First-principles data

formula, symmetry, system, method, remark, result
the gas-phase reaction MoH2Cp2 + Si(OCH3)(OSiH3)3 → MoH2(CH3O)Cp + Si(OSiH3)3(cyclo[CHCHCHCHCH]), -, second reactant: a molecular model of a methoxy group; surface modeled: silica, transition-state theory with Eckart tunneling on r2SCAN-D4//ωB97X-D3(BJ), not checked against measurements, "log10 of the rate constant in cm³ molecule⁻¹ s⁻¹ (100 °C, high-pressure limit) -45.8; log10 of the rate constant in cm³ molecule⁻¹ s⁻¹ (200 °C, high-pressure limit) -39.9; log10 of the rate constant in cm³ molecule⁻¹ s⁻¹ (300 °C, high-pressure limit) -36.0; log10 of the rate constant in cm³ molecule⁻¹ s⁻¹ (400 °C, high-pressure limit) -33.2"
RuSi, Pm-3m, interstitial Re, PBEsol on r2SCAN geometries, not checked against measurements; it pushes an atom of Ru off its site, solution energy (against bulk Re) 7.79 eV
near-interface Ge vacancy in Al2O3/Ge(001), -, "3.3 Å inside the Ge from Ge/Al2O3 interface 1 (top (001) face of Ge), site with 4 bonds to Ge", HSE06, one site in one model; its rebonding leaves an atom further out short of a bond; this method missed its lab check, isotropic Ge-73 hyperfine coupling of the atom with the most spin (charge state +1) -125.9 MHz
zinc oxide, -, "substitutional manganese impurity at the zinc site (MnZn), charge 0, spin 5/2, about C3v symmetry, nucleus: Mn with 4 O at 2.03 to 2.04 Å, part of the defect and with the most spin", HSE06, "transition-metal guests' couplings missed their lab check; the orbital term is left out, and may be large", isotropic ⁵⁵Mn hyperfine coupling a -138 MHz; axial ⁵⁵Mn hyperfine coupling b (A∥ = a + 2b) -0.05 MHz
gallium nitride, -, "substitutional aluminum impurity at the gallium site paired with a native nitrogen interstitial (Al_Ga–N_i), charge 0, C1 symmetry, local vibrational mode: the highest of 6, mainly a stretch of N-N", r2SCAN, -, isotope shift of the harmonic wavenumber (¹⁵N in place of ¹⁴N at the defect's N) -22.8 cm-1; isotope shift of the harmonic wavenumber (¹⁵N in place of ¹⁴N at an N 1.37 Å from the defect's N) -18.2 cm-1
dangling bond of Ge3≡Ge• type near the Ge(001)/GeO2 interface, -, "0.9 Å into the Ge from interface 1, total charge 0, reaction: Ge-H + NH3 → Ge-NH2 + H2", HSE06, one path at one site in one model; an end point may not be fully relaxed; not checked against measurements, reaction energy (final less initial state) 0.21 eV
single La impurity in porous organosilicate glass (SiCOH) with methyl groups numbering two-thirds of the Si atoms, -, "ground-state site in each structural model, averaged over models", HSE06 on r2SCAN geometries, not checked against measurements; the glass is a bond-switching model, transition level above valence band (+2/+1) 2.26 eV; transition level above valence band (+1/0) 5.49 eV
amorphous In-Ga-Zn oxide (In:Ga:Zn = 5:1:6), -, "Zn atom (with a share of the trapped electrons; neighbours O at 1.97, 1.98 and 2.06 Å; nearest metal In at 2.60 Å; 1.74 Å from the defect) at an O vacancy (charge 0; the missing O was bonded to 1 In and 2 Zn; nearest metals In at 1.3 Å, Zn at 1.7 Å, Zn at 2.7 Å, Zn at 2.8 Å and Zn at 3.2 Å)", HSE06 ΔSCF on r2SCAN geometries, not checked against measurements; a learned potential made the glass; includes a lasting rearrangement of the glass, core-level Zn 2p binding-energy shift (relative to its element's mean in the defect-free film) 0.12 eV
bare Pt(111), -, "reaction WF6 → WF5* + F* (dissociative adsorption), 1.07 nm² cell", r2SCAN+rVV10, its electronic state is in doubt, zero-point correction to the activation barrier (from the adsorbed state) -0.02 eV; zero-point correction to the transition-state energy (relative to the separated reactants) -0.01 eV; zero-point correction to the adsorption energy before reaction 0.00 eV; zero-point correction to the reaction energy (from the separated reactants to the product) -0.02 eV
cleavage of the Si-O bond in the HSQ model cluster SiH2(OSiH3)-OSiH3 by aqueous F⁻, -, "extra explicit waters: 3, etchant: 1 M, mechanism: associative", r2SCAN-D4/SMD//B3LYP-D4, "this method missed its lab check; rough, as its top isn't a saddle", "Gibbs energy barrier at 25 °C (largest rise from the reactants or any minimum reached first) 60.6 kJ/mol; log10 of the Eyring rate per bond in s⁻¹ (25 °C, 1 mol/L of etchant) 2.2"
reaction Ti(HN(CH3)2)(N(CH3)2)2CpN* → Ti(N(CH3)2)2CpN* + HN(CH3)2* on N/Ti-terminated TiN(100), -, -, optB88-vdW//rev-vdW-DF2, "the same calculation in rev-vdW-DF2 missed its lab check; only an estimate, as no saddle converged", activation barrier from the adsorbed reactant 0.27 eV
bare (111)-oriented rhodium surface, -, "I atom (bonded to 3 Rh of the surface) of reacted HI (split into I (on Rh) and H (on Rh)), surface coverage 1.01 nm⁻²", PBEsol ΔSCF on r2SCAN+rVV10 geometries, "its lab check passed, but had no case like this; other products may be lower", "core-level I 3d5/2 binding energy (from the Fermi level, calibrated to one measured line) 619.79 eV"
H diffusion in the Mo bulk, -, -, PBEsol, the same calculation in r2SCAN missed its lab check, activation energy including any defect formation 0.16 eV
F⁻-assisted Si–Ge bond oxidation by H2O2 in water for the SiH(GeH3)2-GeH3 cluster model of SiGe, -, "3 additional explicit water molecules, 1 M preassociated etchant, stepwise oxidation", PBE0-D3(BJ)/SMD//B3LYP-D4, this method missed its lab check; ωB97M-V's barriers for Ge and SiGe are far above those from measured etch rates, "Gibbs energy barrier at 25 °C (largest rise from the reactants or any minimum reached first) 98.4 kJ/mol; log10 of the Eyring rate per bond in s⁻¹ (25 °C, 1 mol/L of preassociated etchant) -4.4"
monoclinic zirconia, No. 14, "substitutional chlorine impurity at the oxygen site paired with a native oxygen interstitial (Cl_O–O_i), net charge +1, oxygen site of coordination number 3, defect symmetry C1", r2SCAN, -, bond length O-O (at the defect) 1.484 Å; net spin moment 0 μB
Si3H8 adsorbed on Si-terminated PtSi(011) (axes b < a < c) precovered with 6.3 Cl per nm², -, 1.58 nm² cell, r2SCAN+rVV10//rev-vdW-DF2, the same calculation in rev-vdW-DF2 missed its lab check on clean surfaces, adsorption energy (negative if bound) -0.37 eV; change in adsorption energy from the clean surface (positive if weaker) 0.15 eV